Computed values

* zinc-blende Ge0.5Si0.5, substitutional chromium impurity at the germanium site (CrGe): r2SCAN with HSE06 band edges (remark: this method missed its lab check) q_max (stable charge states) 0.00 e, lowest stable net charge -1 e
* amorphous In-Ga-Zn-O (In:Ga:Zn = 2:3:1), Ga atom (neighbours O at 1.80, 1.87 and 2.09 Å; nearest metal Zn at 3.10 Å; 1.73 Å from the defect) with the most spin in its sphere at an O vacancy (charge +1; the missing O was bonded to 1 In and 2 Ga; nearest metals Ga at 1.7 Å, In at 2.1 Å, Ga at 2.3 Å, Ga at 3.2 Å and Ga at 3.7 Å): HSE06 on r2SCAN geometries (remark: not checked against measurements; a learned potential made the glass; this method's Ga and In couplings were 30 to 70% too small in two measured radicals; the isotropic part lacks core polarization; this form is never the stable one in HSE06) isotropic component of the ⁶⁹Ga hyperfine coupling tensor 2623 MHz, principal value of A(⁶⁹Ga) with the smallest magnitude 2552 MHz, ⁶⁹Ga hyperfine principal value (intermediate in magnitude) 2554 MHz, ⁶⁹Ga hyperfine principal value (largest in magnitude) 2762 MHz
* amorphous In-Ga-Zn-O (In:Ga:Zn = 1:1:2), O atom (bonded to 1 Ga and 2 Zn; 3.71 Å from the defect) at interstitial H (charge -1; as a hydroxyl; nearest metals Ga at 2.3 Å, Zn at 2.4 Å, Zn at 2.5 Å, Ga at 2.6 Å and In at 2.8 Å): DFT (r2SCAN) (remark: not checked against measurements; a learned potential made the glass; metals trap two of the electrons, and in HSE06 such forms are almost never as stable as charge +1; includes a lasting rearrangement of the glass; without the cell's charged background, about 0.2 eV higher per unit of positive charge; with the core hole its sign may differ) initial-state oxygen 1s core-electron binding energy minus its mean value in the film without defects -0.11 eV, initial-state contribution to the O 1s binding energy shift, referenced to the same atom with no defect present 0.02 eV
* 0.5 ML O(3-fold hollow)/Mo(110)-(2×1), surface Mo atom (bonded to 2 O and 10 Mo, and to F of the adsorbate; 1.1 Å below the adsorbate-free surface's top heavy atom) beside reacted SiF4 (split into F3Si (on O) and F (on Mo)), surface coverage 0.89 nm⁻²: RPBE ΔSCF on r2SCAN+rVV10 geometries (remark: its lab check passed, but had no case like this; other products may be lower) Mo 3d5/2 BE (vs. E_F, one-point calibration to experiment) 228.31 eV, E_B(Mo 3d5/2) − E_B(substrate Mo 3d5/2) 0.41 eV
* gas-phase reaction WO2Cl → WO2 + Cl: a collision-limit estimate on ωB97M-V//PBE0-D3(BJ) with Lindemann falloff (remark: not checked against measurements; spin-contaminated) log10 of the upper limit to the rate constant in s⁻¹ at 300 °C in 100 Pa of N2 -29.3
* gallium antimonide (F-43m), 1/2[1-10](111) slip, shuffle-type slip, interplanar direction compressed by 3%, energy counted with the work against the fixed normal stress: LDA on r2SCAN geometries (remark: not checked against measurements) unstable stacking fault energy γ_usf with relaxation only normal to the slip plane 909 mJ/m²
* reaction CpH* → (Cp)* + H* on Al-terminated γ-TiAl(110): harmonic transition-state theory on optB88-vdW//rev-vdW-DF2 (remark: the same calculation in rev-vdW-DF2 missed its lab check on barriers) 200 °C forward rate constant, log10(k/s⁻¹) 7.1, 300 °C forward rate constant, log10(k/s⁻¹) 8.3, 400 °C forward rate constant, log10(k/s⁻¹) 9.1, log10 of the reverse rate constant in s⁻¹ at 300 °C, per site at unit coverages 1.9, log10 of the reaction probability per gas-surface collision at 300 °C -3.0
* amorphous In-Ga-Zn-O (In:Ga:Zn = 3:2:1), Ga atom (bonded to 4 O at 1.80 to 1.91 Å), defect-free quenched configuration #2: r2SCAN with semicore states (remark: such values missed their lab check; a learned potential made the glass) ⁷¹Ga quadrupolar coupling constant C_Q -23.1 MHz
* β-Si3N4 (P63/m), interstitial Si, net spin 1 μB at charge -1 and 0 μB at charge -2: hybrid DFT (HSE06) (remark: such barriers missed their lab check, and real ones can be far lower) electron capture barrier E_b (classical, CCD, initial charge state q = -1) 0.06 eV, activation barrier for capture of an electron at charge -1, Marcus model 0.00 eV, nonradiative hole capture barrier in the Marcus approximation, charge state -2 before capture 2.21 eV
* 4H-silicon carbide, carbon monovacancy (VC), 4H polytype, charge -1, spin 1/2, on the quasi-cubic site of C, about Cs symmetry, nucleus: Si with 3 C at 1.88 to 1.93 Å, with the most spin, mean of 2 alike: DD-PBE0 on HSE06 geometries atomic spin population (Voronoi partitioning) 0.225 electrons
* the reaction CCHCCHC* → CHCCHC* + C* on Ru(10-11): r2SCAN+rVV10//rev-vdW-DF2 (remark: the same calculation in rev-vdW-DF2 missed its lab check) forward barrier E_a,fwd, referenced to the adsorbed reactant 0.42 eV
* clean Si(001)-(2×1) with one subsurface As atom just below the reaction site, reaction GeH4(g) → GeH3* + H* (dissociative adsorption) at the two atoms of one dimer (bare Si and bare Si), 2.36 nm² simulation cell: transition-state theory on HSE06-D3(BJ)//r2SCAN+rVV10 (remark: r2SCAN+rVV10 missed its lab check on barriers; its electronic state is in doubt) log10 of the rate constant in s⁻¹ from the adsorbed state at 800 °C 10.2, log10 of the rate constant in s⁻¹ from the adsorbed state at 1000 °C 10.6
* polar orthorhombic (Pca21) ZrO2 with Sc on 6.25% of the cation sites and compensating vacancies on 1.56% of the O sites, clamped to the polar phase's (001) plane at -2% biaxial strain, in its own lowest orientation, one quasi-random Zr30Sc2O63 cell: DFT (LDA) (remark: not checked against measurements) ΔE vs. polar Pca21 film -25.9 meV per formula unit
* decomposition of adsorbed RhCl(PF3)2 to adsorbed RhCl(PF3) and adsorbed PF3 on Rh(111) with 2.5 preadsorbed Cl atoms per nm², periodic surface cell of 1.57 square nanometres: rev-vdW-DF2 (remark: this method missed its lab check on clean surfaces' barriers; no saddle, as the path falls straight to the products) E_a,app along the proposed path (gas-phase reactant as reference) -3.30 eV
* an extra Pt atom in amorphous TiN, relaxed from the largest voids, mean over sites: DFT (r2SCAN) (remark: this method missed its lab check; a learned potential made the glass; other atoms move most in some hops; the glass settled further at some sites; single hops understate the barrier to diffusion) energy barrier of the most facile single hop 1.75 eV, E_sol(TS) of the lowest-barrier hop, ref. bulk Pt 2.23 eV
* wurtzite gallium nitride, oxygen interstitial defect (O_{i}), defect charge q = 0, orientation-averaged: r2SCAN + T-matrix and Boltzmann transport (remark: this method missed its lab check; rough, as an atom is too loosely held to be harmonic) defect concentration n_d that lowers κ_L by 10% at 300 K 3.7e+18 per cm³, defect concentration n_d that lowers κ_L by 50% at 300 K 6e+19 per cm³